DFT results

1. hydrogenated amorphous silicon carbide (a-SiC:H, 42 at.% H, Si40C44H60 cell), reaction Si-CH3 + CH3OH → Si-OCH3 + CH4 of one molecule with one Si-CH3 bond, at one 1.89 Å Si–C bond chosen for a low-energy product, with the attacked Si bonded to 4 C and the leaving C bonded to 3 H and 1 Si at 104°, 109° and 122° to the bond: transition-state theory on r2SCAN+rVV10 (remark: not checked against measurements; the glass is a bond-switching model; no tunnelling or back reaction) pre-exponential factor including the ZPE term at 25 °C (log10 of the value in s⁻¹) 13.7, log10 of the reaction rate constant k in s⁻¹ at 400 °C, starting from the molecular precursor state beside the bond -6.5, reaction rate per bond at 400 °C in equilibrium with a gas reservoir at 1 bar (log10 of the value in s⁻¹) -13.5, pre-exponential factor including the ZPE term at 400 °C (log10 of the value in s⁻¹) 12.7, log10 of the reaction rate constant k in s⁻¹ at 900 °C, starting from the molecular precursor state beside the bond 1.3, reaction rate per bond at 900 °C in equilibrium with a gas reservoir at 1 bar (log10 of the value in s⁻¹) -6.1
2. amorphous SiO2 (OH/Si = 1/6, modeled as Si36O75H6), reaction Si-O + HBr → Si-Br + H-O of one molecule with one Si-O bond, one scissile bond of 1.63 Å selected for a low-lying transition state, with 4 O around the target Si and 2 Si around the leaving O, whose other bond is at 136° to it: transition-state theory on r2SCAN+rVV10 (remark: not checked against measurements; the glass is a bond-switching model; rough, as the saddle's unstable mode wasn't resolved; no tunnelling or back reaction) pre-exponential factor including the ZPE term at 900 °C (log10 of the value in s⁻¹) 11.8